MgO, Al-vacancy pair (AlMg–VMg), charge 0, spin 1/2, about Cs symmetry, nucleus: Mg with 6 O at 2.00 to 2.22 Å, 2.22 Å from the atom with the most spin by HSE06 hybrid DFT (remark: HSE06, which gave the structure, may spread the hole too far; its structure isn't quite that of the measured centre) -> ²⁵Mg nuclear quadrupole coupling constant 5.66 MHz, asymmetry parameter η 0.07, site spin magnetisation (Voronoi-cell integration) 0.008 electrons, spin-up minus spin-down s occupation in the atom's PAW sphere -0.002 electrons, p contribution to the site's PAW-sphere spin magnetisation 0.001 electrons, d contribution to the site's PAW-sphere spin magnetisation 0.003 electrons